Calculated properties

Formula	Space group	Case	Method	Formation energy from the elements [eV per atom]	expt.
CsLa3Ir3Si10	Amm2	-	r²SCAN	-0.76	-
copper(I) vanadate	R3c	-	r2SCAN+U	-1.27	-
Ca3TeO6	Ia-3	no spin	r2SCAN+rVV10	-2.60	-
Nb6AgTe	Cmcm	-	r²SCAN	-0.06	-
Pd2Cd3In2	Ibam	-	r²SCAN	-0.29	-
ordered Sn0.5Ge0.5Te	Pmn21	-	optB86b-vdW	-0.15	-
delafossite AgRhO2	-	-	HSE	-0.69	-
ordered In0.5GaAl0.5O3	P21/m	-	r²SCAN	-2.31	-
NdSbSiO6	P312	-	r²SCAN	-2.66	-
Nb3Cu2Pb2	P4/mmm	-	r²SCAN	0.10	-
U8Al23	P4/mmm	no spin	r²SCAN	-0.01	-
Hg5Ta2Te2S2	P-3m1	-	r²SCAN	-0.41	-
MoB2O6	P2/c	-	r²SCAN	-2.28	-
Sc2NiSi6	Cmmm	-	r²SCAN	-0.48	-
ordered CdGe0.5Si0.5As0.5P1.5	P1	-	r²SCAN	-0.21	-
CuBeAl2GeAs3S2	C222	-	r²SCAN	-0.58	-
ReSi3P3	R3m	-	r²SCAN	-0.16	-
Mg5PdCd4Si10P20	I-4	-	r²SCAN	-0.33	-
Mo9S26	Cm	-	r2SCAN+rVV10	-0.74	-
Ca2Co20CuB6	Fm-3m	-	r²SCAN	-0.01	-
LuV31C31H	Cm	-	r²SCAN	-0.53	-
CaCo7F16	I422	-	r2SCAN+U	-2.55	-
K2SeO3	P-3m1	-	r²SCAN	-1.60	K2SeO3 (phase not stated): formation enthalpy = -979.5 kJ/mol (298 K)
Pr4Bi2O	I4/mmm	-	r2SCAN+rVV10	-1.52	-